Relaxed structures from a DFT study of the etch step *Ru + *I → RuI(g) (the Ru is an adatom, and takes I from the terrace) on Ru(0001) with 1.0 I per nm² on its terrace

They can include metastable forms and reference structures, such as a clean host or a free molecule. Learned potentials proposed many of the starting structures, and made any amorphous part.

A slab (1 I and 65 Ru atoms), relaxed in r2SCAN+rVV10 with the first 32 atoms held:
66
Lattice="10.788 0 0 -5.394 9.3427 0 0 0 22.5" pbc="T T F"
Ru 0 1.557 6
Ru 2.697 1.557 6
Ru 5.394 1.557 6
Ru 8.091 1.557 6
Ru -1.348 3.893 6
Ru 1.349 3.893 6
Ru 4.046 3.893 6
Ru 6.743 3.893 6
Ru -2.697 6.229 6
Ru 0 6.229 6
Ru 2.697 6.229 6
Ru 5.394 6.229 6
Ru -4.045 8.564 6
Ru -1.348 8.564 6
Ru 1.349 8.564 6
Ru 4.046 8.564 6
Ru 1.349 0.779 8.126
Ru 4.045 0.779 8.126
Ru 6.743 0.779 8.126
Ru 9.44 0.779 8.126
Ru 0 3.114 8.126
Ru 2.697 3.114 8.126
Ru 5.394 3.114 8.126
Ru 8.091 3.114 8.126
Ru -1.348 5.45 8.126
Ru 1.349 5.45 8.126
Ru 4.046 5.45 8.126
Ru 6.743 5.45 8.126
Ru -2.697 7.786 8.126
Ru 0 7.786 8.126
Ru 2.697 7.786 8.126
Ru 5.394 7.786 8.126
Ru 2.698 1.558 10.242
Ru 5.388 1.56 10.247
Ru 1.348 3.895 10.241
Ru 6.738 3.892 10.246
Ru -2.69 6.235 10.25
Ru 2.693 6.226 10.246
Ru 5.39 6.227 10.247
Ru -4.049 8.573 10.25
Ru 0.001 1.56 10.252
Ru 8.087 1.558 10.251
Ru -1.345 3.89 10.25
Ru 4.042 3.895 10.252
Ru -0.004 6.231 10.262
Ru -1.35 8.563 10.262
Ru 1.347 8.566 10.251
Ru 4.044 8.564 10.251
Ru 1.346 0.806 12.301
Ru 4.047 0.776 12.305
Ru 6.733 0.794 12.305
Ru 9.437 0.782 12.296
Ru 0.021 3.102 12.3
Ru 8.08 3.075 12.295
Ru -1.331 5.432 12.325
Ru 1.345 5.456 12.307
Ru 6.742 5.452 12.328
Ru -2.706 7.816 12.325
Ru 0.041 7.811 12.296
Ru 2.702 7.774 12.304
Ru 5.355 7.798 12.294
Ru 2.57 3.046 12.374
Ru 5.517 3.035 12.368
Ru 4.033 5.598 12.365
Ru 4.045 3.896 14
I -2.663 6.252 14.546

A slab (1 I and 65 Ru atoms), relaxed in r2SCAN+rVV10 with the first 32 atoms held:
66
Lattice="10.788 0 0 -5.394 9.3427 0 0 0 22.5" pbc="T T F"
Ru 0 1.557 6
Ru 2.697 1.557 6
Ru 5.394 1.557 6
Ru 8.091 1.557 6
Ru -1.348 3.893 6
Ru 1.349 3.893 6
Ru 4.046 3.893 6
Ru 6.743 3.893 6
Ru -2.697 6.229 6
Ru 0 6.229 6
Ru 2.697 6.229 6
Ru 5.394 6.229 6
Ru -4.045 8.564 6
Ru -1.348 8.564 6
Ru 1.349 8.564 6
Ru 4.046 8.564 6
Ru 1.349 0.779 8.126
Ru 4.045 0.779 8.126
Ru 6.743 0.779 8.126
Ru 9.44 0.779 8.126
Ru 0 3.114 8.126
Ru 2.697 3.114 8.126
Ru 5.394 3.114 8.126
Ru 8.091 3.114 8.126
Ru -1.348 5.45 8.126
Ru 1.349 5.45 8.126
Ru 4.046 5.45 8.126
Ru 6.743 5.45 8.126
Ru -2.697 7.786 8.126
Ru 0 7.786 8.126
Ru 2.697 7.786 8.126
Ru 5.394 7.786 8.126
Ru 2.69 1.557 10.243
Ru 5.39 1.56 10.236
Ru 8.096 1.556 10.245
Ru -1.351 3.898 10.249
Ru 4.042 3.899 10.243
Ru -0.006 6.228 10.249
Ru -1.358 8.566 10.25
Ru 1.352 8.561 10.245
Ru 4.043 8.565 10.245
Ru -0.004 1.556 10.252
Ru 1.351 3.892 10.259
Ru 6.737 3.9 10.25
Ru -2.709 6.236 10.263
Ru 2.696 6.232 10.251
Ru 5.399 6.235 10.258
Ru -4.049 8.556 10.258
Ru 1.335 0.755 12.304
Ru 4.02 0.789 12.327
Ru 6.759 0.769 12.312
Ru 9.451 0.791 12.302
Ru 5.373 3.131 12.328
Ru 8.127 3.13 12.292
Ru -1.369 5.462 12.31
Ru 4.059 5.474 12.305
Ru 6.744 5.459 12.302
Ru 0.004 7.746 12.292
Ru -2.703 7.78 12.302
Ru 2.693 7.77 12.302
Ru 5.38 7.793 12.308
Ru -0.126 3.044 12.371
Ru 2.763 3.076 12.351
Ru 1.346 5.594 12.371
Ru 1.335 3.9 14.023
I 5.436 1.532 14.542

A slab (1 I and 65 Ru atoms), relaxed in r2SCAN+rVV10 with the first 32 atoms held:
66
Lattice="10.788 0 0 -5.394 9.3427 0 0 0 22.5" pbc="T T F"
Ru 0 1.557 6
Ru 2.697 1.557 6
Ru 5.394 1.557 6
Ru 8.091 1.557 6
Ru -1.348 3.893 6
Ru 1.349 3.893 6
Ru 4.046 3.893 6
Ru 6.743 3.893 6
Ru -2.697 6.229 6
Ru 0 6.229 6
Ru 2.697 6.229 6
Ru 5.394 6.229 6
Ru -4.045 8.564 6
Ru -1.348 8.564 6
Ru 1.349 8.564 6
Ru 4.046 8.564 6
Ru 1.349 0.779 8.126
Ru 4.045 0.779 8.126
Ru 6.743 0.779 8.126
Ru 9.44 0.779 8.126
Ru 0 3.114 8.126
Ru 2.697 3.114 8.126
Ru 5.394 3.114 8.126
Ru 8.091 3.114 8.126
Ru -1.348 5.45 8.126
Ru 1.349 5.45 8.126
Ru 4.046 5.45 8.126
Ru 6.743 5.45 8.126
Ru -2.697 7.786 8.126
Ru 0 7.786 8.126
Ru 2.697 7.786 8.126
Ru 5.394 7.786 8.126
Ru -0.003 1.556 10.246
Ru 2.698 1.553 10.249
Ru 8.092 1.556 10.247
Ru -1.345 3.9 10.245
Ru 1.347 3.893 10.245
Ru 2.696 6.229 10.245
Ru 5.398 6.229 10.249
Ru -4.048 8.566 10.247
Ru 1.344 8.558 10.245
Ru 4.045 8.567 10.246
Ru 5.389 1.554 10.251
Ru 4.041 3.895 10.275
Ru 6.742 3.899 10.252
Ru -2.692 6.23 10.258
Ru -0.012 6.235 10.269
Ru -1.347 8.559 10.258
Ru 4.013 0.74 12.309
Ru 1.35 0.792 12.305
Ru 6.738 0.764 12.314
Ru 9.461 0.766 12.295
Ru 0.015 3.111 12.296
Ru 8.102 3.125 12.314
Ru -1.344 5.453 12.301
Ru 1.333 5.458 12.312
Ru 6.759 5.497 12.309
Ru -2.705 7.791 12.302
Ru 0 7.781 12.301
Ru 2.707 7.774 12.297
Ru 5.384 7.777 12.305
Ru 2.556 3.05 12.365
Ru 5.471 3.07 12.358
Ru 4.031 5.605 12.365
Ru 3.959 3.945 14.021
I 6.898 2.246 14.605

A slab (1 I and 65 Ru atoms, net moment 1.1 μB), relaxed in r2SCAN+rVV10 with the first 32 atoms held:
66
Lattice="10.788 0 0 -5.394 9.3427 0 0 0 22.5" pbc="T T F"
Ru 0 1.557 6
Ru 2.697 1.557 6
Ru 5.394 1.557 6
Ru 8.091 1.557 6
Ru -1.348 3.893 6
Ru 1.349 3.893 6
Ru 4.046 3.893 6
Ru 6.743 3.893 6
Ru -2.697 6.229 6
Ru 0 6.229 6
Ru 2.697 6.229 6
Ru 5.394 6.229 6
Ru -4.045 8.564 6
Ru -1.348 8.564 6
Ru 1.349 8.564 6
Ru 4.046 8.564 6
Ru 1.349 0.779 8.126
Ru 4.045 0.779 8.126
Ru 6.743 0.779 8.126
Ru 9.44 0.779 8.126
Ru 0 3.114 8.126
Ru 2.697 3.114 8.126
Ru 5.394 3.114 8.126
Ru 8.091 3.114 8.126
Ru -1.348 5.45 8.126
Ru 1.349 5.45 8.126
Ru 4.046 5.45 8.126
Ru 6.743 5.45 8.126
Ru -2.697 7.786 8.126
Ru 0 7.786 8.126
Ru 2.697 7.786 8.126
Ru 5.394 7.786 8.126
Ru 2.698 1.558 10.242
Ru 5.388 1.56 10.247
Ru 1.348 3.896 10.241
Ru 4.042 3.895 10.25
Ru 6.738 3.892 10.247
Ru -2.691 6.235 10.25
Ru 2.693 6.226 10.247
Ru 5.391 6.228 10.248
Ru 0.001 1.56 10.252
Ru 8.088 1.559 10.252
Ru -1.345 3.89 10.251
Ru -0.004 6.231 10.262
Ru -4.049 8.573 10.25
Ru -1.35 8.563 10.262
Ru 1.346 8.566 10.251
Ru 4.044 8.565 10.251
Ru 1.345 0.807 12.301
Ru 4.047 0.778 12.306
Ru 6.732 0.794 12.305
Ru 9.438 0.783 12.296
Ru 0.021 3.101 12.3
Ru 8.079 3.075 12.295
Ru -1.332 5.433 12.324
Ru 1.347 5.457 12.308
Ru 6.741 5.452 12.329
Ru -2.705 7.815 12.325
Ru 0.04 7.81 12.296
Ru 2.703 7.774 12.304
Ru 5.354 7.798 12.294
Ru 2.573 3.047 12.372
Ru 5.513 3.037 12.364
Ru 4.032 5.593 12.362
Ru 4.043 3.894 14.02
I -2.662 6.252 14.546

A molecule (1 I and 1 Ru atoms, net moment 3 μB), relaxed in r2SCAN+rVV10:
2
pbc="F F F"
Ru -0.617 -1.065 -0.235
I 0.617 1.065 0.235

A slab (1 I and 65 Ru atoms, net moment 1 μB), relaxed in r2SCAN+rVV10 with the first 32 atoms held:
66
Lattice="10.788 0 0 -5.394 9.3427 0 0 0 22.5" pbc="T T F"
Ru 0 1.557 6
Ru 2.697 1.557 6
Ru 5.394 1.557 6
Ru 8.091 1.557 6
Ru -1.348 3.893 6
Ru 1.349 3.893 6
Ru 4.046 3.893 6
Ru 6.743 3.893 6
Ru -2.697 6.229 6
Ru 0 6.229 6
Ru 2.697 6.229 6
Ru 5.394 6.229 6
Ru -4.045 8.564 6
Ru -1.348 8.564 6
Ru 1.349 8.564 6
Ru 4.046 8.564 6
Ru 1.349 0.779 8.126
Ru 4.045 0.779 8.126
Ru 6.743 0.779 8.126
Ru 9.44 0.779 8.126
Ru 0 3.114 8.126
Ru 2.697 3.114 8.126
Ru 5.394 3.114 8.126
Ru 8.091 3.114 8.126
Ru -1.348 5.45 8.126
Ru 1.349 5.45 8.126
Ru 4.046 5.45 8.126
Ru 6.743 5.45 8.126
Ru -2.697 7.786 8.126
Ru 0 7.786 8.126
Ru 2.697 7.786 8.126
Ru 5.394 7.786 8.126
Ru -1.356 3.899 10.243
Ru 1.345 3.9 10.249
Ru 4.049 3.9 10.243
Ru 6.74 3.892 10.244
Ru -1.352 8.565 10.248
Ru 4.044 8.565 10.247
Ru 0 1.557 10.252
Ru 2.694 1.556 10.25
Ru 5.389 1.557 10.256
Ru 8.092 1.556 10.256
Ru -2.704 6.236 10.265
Ru 0 6.224 10.253
Ru 2.694 6.223 10.254
Ru 5.398 6.236 10.265
Ru -4.047 8.551 10.255
Ru 1.347 8.561 10.252
Ru 1.345 0.756 12.342
Ru 4.066 0.791 12.308
Ru 6.739 0.779 12.3
Ru 9.414 0.79 12.308
Ru -0.149 3.062 12.341
Ru 2.842 3.06 12.342
Ru 5.378 3.115 12.302
Ru 8.101 3.115 12.302
Ru 6.741 5.441 12.304
Ru -1.362 5.464 12.311
Ru 4.055 5.464 12.31
Ru -2.688 7.767 12.301
Ru 0.008 7.774 12.308
Ru 2.685 7.774 12.308
Ru 5.38 7.768 12.301
Ru 1.345 5.594 12.383
Ru 1.347 3.694 14.022
I 1.361 1.121 15.046

A slab (1 I and 65 Ru atoms, net moment 1.7 μB), relaxed in r2SCAN+rVV10 with the first 32 atoms held:
66
Lattice="10.788 0 0 -5.394 9.3427 0 0 0 22.5" pbc="T T F"
Ru 0 1.557 6
Ru 2.697 1.557 6
Ru 5.394 1.557 6
Ru 8.091 1.557 6
Ru -1.348 3.893 6
Ru 1.349 3.893 6
Ru 4.046 3.893 6
Ru 6.743 3.893 6
Ru -2.697 6.229 6
Ru 0 6.229 6
Ru 2.697 6.229 6
Ru 5.394 6.229 6
Ru -4.045 8.564 6
Ru -1.348 8.564 6
Ru 1.349 8.564 6
Ru 4.046 8.564 6
Ru 1.349 0.779 8.126
Ru 4.045 0.779 8.126
Ru 6.743 0.779 8.126
Ru 9.44 0.779 8.126
Ru 0 3.114 8.126
Ru 2.697 3.114 8.126
Ru 5.394 3.114 8.126
Ru 8.091 3.114 8.126
Ru -1.348 5.45 8.126
Ru 1.349 5.45 8.126
Ru 4.046 5.45 8.126
Ru 6.743 5.45 8.126
Ru -2.697 7.786 8.126
Ru 0 7.786 8.126
Ru 2.697 7.786 8.126
Ru 5.394 7.786 8.126
Ru 2.69 1.551 10.244
Ru 5.392 1.558 10.247
Ru 8.084 1.555 10.249
Ru 4.043 3.892 10.249
Ru 6.735 3.901 10.247
Ru -0.011 6.229 10.244
Ru -1.35 8.566 10.248
Ru 1.346 8.567 10.246
Ru 4.046 8.558 10.247
Ru 0.002 1.555 10.254
Ru -1.351 3.899 10.253
Ru 1.35 3.898 10.268
Ru -2.706 6.229 10.258
Ru 2.692 6.229 10.25
Ru 5.399 6.233 10.268
Ru -4.051 8.56 10.258
Ru 1.375 0.742 12.31
Ru 4.038 0.795 12.305
Ru 6.711 0.764 12.295
Ru 9.437 0.762 12.313
Ru 5.378 3.113 12.298
Ru 8.075 3.126 12.312
Ru -1.37 5.495 12.31
Ru 4.049 5.456 12.318
Ru 6.732 5.457 12.302
Ru -2.694 7.791 12.302
Ru 0.009 7.775 12.303
Ru 2.687 7.778 12.297
Ru 5.392 7.778 12.301
Ru 2.82 3.048 12.357
Ru -0.059 3.086 12.352
Ru 1.349 5.59 12.356
Ru 1.471 3.961 14.086
I 9.347 2.281 14.588

A slab (1 I and 65 Ru atoms), relaxed in r2SCAN+rVV10 with the first 32 atoms held:
66
Lattice="10.788 0 0 -5.394 9.3427 0 0 0 22.5" pbc="T T F"
Ru 0 1.557 6
Ru 2.697 1.557 6
Ru 5.394 1.557 6
Ru 8.091 1.557 6
Ru -1.348 3.893 6
Ru 1.349 3.893 6
Ru 4.046 3.893 6
Ru 6.743 3.893 6
Ru -2.697 6.229 6
Ru 0 6.229 6
Ru 2.697 6.229 6
Ru 5.394 6.229 6
Ru -4.045 8.564 6
Ru -1.348 8.564 6
Ru 1.349 8.564 6
Ru 4.046 8.564 6
Ru 1.349 0.779 8.126
Ru 4.045 0.779 8.126
Ru 6.743 0.779 8.126
Ru 9.44 0.779 8.126
Ru 0 3.114 8.126
Ru 2.697 3.114 8.126
Ru 5.394 3.114 8.126
Ru 8.091 3.114 8.126
Ru -1.348 5.45 8.126
Ru 1.349 5.45 8.126
Ru 4.046 5.45 8.126
Ru 6.743 5.45 8.126
Ru -2.697 7.786 8.126
Ru 0 7.786 8.126
Ru 2.697 7.786 8.126
Ru 5.394 7.786 8.126
Ru 2.696 1.557 10.249
Ru 5.392 1.558 10.248
Ru -1.351 3.894 10.249
Ru 1.346 3.895 10.248
Ru 4.042 3.895 10.249
Ru 6.74 3.894 10.248
Ru 2.694 6.23 10.248
Ru 5.393 6.229 10.249
Ru -4.048 8.566 10.249
Ru 1.346 8.566 10.25
Ru 0 1.559 10.25
Ru 8.086 1.56 10.25
Ru -2.693 6.233 10.265
Ru -0.008 6.233 10.265
Ru -1.351 8.558 10.265
Ru 4.043 8.563 10.25
Ru 1.347 0.784 12.306
Ru 4.043 0.761 12.312
Ru 6.741 0.785 12.306
Ru 9.435 0.781 12.297
Ru 0.001 3.113 12.306
Ru 8.085 3.112 12.306
Ru -1.35 5.444 12.305
Ru 1.33 5.46 12.313
Ru 6.756 5.461 12.312
Ru -2.706 7.791 12.306
Ru 0.004 7.791 12.305
Ru 2.699 7.786 12.306
Ru 5.388 7.785 12.305
Ru 5.507 3.049 12.361
Ru 2.578 3.051 12.357
Ru 4.041 5.584 12.359
Ru 4.05 3.891 14.025
I 4.086 3.908 16.553
